{"formula": "YInSTe", "sg": "R3m", "xc": "optPBE-vdW", "effective mass of electrons [m_e]": 1.41}
{"formula": "CaMgSe2 (calcium magnesium selenide)", "sg": "P4/mmm", "xc": "HLE17", "effective mass of electrons [m_e]": 0.31}
{"formula": "Pb3ZnS3Te", "sg": "Pm", "xc": "rMS-RPBEl", "effective mass of electrons [m_e]": 0.67}
{"formula": "CdGa2SiO6", "sg": "P-3m1", "xc": "r2SCAN+D3(BJ)", "effective mass of electrons [m_e]": 0.28}
{"formula": "PbBe3TeSSe2", "sg": "Cm", "xc": "WC", "effective mass of electrons [m_e]": 0.37}
{"formula": "In2S2BrI", "sg": "Cm", "xc": "SCAN+rVV10", "effective mass of electrons [m_e]": 0.24}
{"formula": "Li3InAl2Te6 (lithium indium aluminum telluride)", "sg": "I-4", "xc": "SCAN", "effective mass of electrons [m_e]": 0.68}
{"formula": "B2AlP2As", "sg": "I-4m2", "xc": "MN15-L", "effective mass of electrons [m_e]": 0.38}
{"formula": "Sc5Al2N7 (scandium aluminum nitride)", "sg": "R-3m", "xc": "r2SCAN+rVV10", "effective mass of electrons [m_e]": 0.32}
{"formula": "GaAlPSb", "sg": "P-4m2", "xc": "PBEsol", "effective mass of electrons [m_e]": 0.09}
{"formula": "BaSrPb2O6 (barium strontium lead oxide)", "sg": "Imm2", "xc": "PBEsol+D3(BJ)", "effective mass of electrons [m_e]": 0.42}
{"formula": "BAl2P2As", "sg": "P3m1", "xc": "LDA", "effective mass of electrons [m_e]": 0.33}
{"formula": "LaSbS2F2", "sg": "Pmn21", "xc": "rVV10", "effective mass of electrons [m_e]": 0.56}
{"formula": "In2GaAlSb3P", "sg": "P1", "xc": "r²SCAN", "remark": "doubtful", "effective mass of electrons [m_e]": 0.06}
{"formula": "ordered NaBr0.25Cl0.75", "sg": "Amm2", "xc": "r²SCAN", "effective mass of electrons [m_e]": 0.48}
{"formula": "HgN2 (mercury nitride)", "sg": "C2/m", "xc": "PBEsol", "effective mass of electrons [m_e]": 0.15}